Simulation summary

Q: What does r2SCAN meta-GGA give for Sr2PdAgIn4 (Amm2, no. 38)?
A: The stiffness matrix element C11 is 79.7 GPa, the stiffness matrix element C12 is 47.8 GPa, the stiffness matrix element C13 is 21.7 GPa, the stiffness matrix element C22 is 94.3 GPa, the stiffness matrix element C23 is 40.6 GPa and the stiffness matrix element C33 is 59.9 GPa.

Q: What does r2SCAN meta-GGA give for Au4InSb (P2/c, no. 13)?
A: The indium electric field gradient (Vzz) is -10.4 ×10²¹ V/m², the electric field gradient asymmetry η at the indium nucleus is 0.79, the magnitude of e²qQ/h at the In site is 194 MHz, the max. NQR freq. (In) is 30.6 MHz, the antimony electric field gradient (Vzz) is 7.24 ×10²¹ V/m² and the electric field gradient asymmetry η at the antimony nucleus is 0.61.